We ran r2SCAN on MgZnO2 (Pmc21) with Sb on 6.25% of the Zn sites (1.3×10²¹ cm⁻³) (ordered alloy, periodic array of neutral dopants, at the undoped r2SCAN lattice, site symmetry m) (remark: not checked against measurements; another form is close in energy, and other methods may prefer it) and found that its average distance from Sb to its nearest neighbors is 2.188 Å, its shortest nearest-neighbour bond length at the antimony atom is 2.028 Å, its longest Sb nearest-neighbor bond length is 2.660 Å, its Sb displacement from the substitutional site is 0.11 Å, its average bond length of the replaced host atom before doping is 1.982 Å and its mean lattice strain Δa/a on cell relaxation is 0.606 %.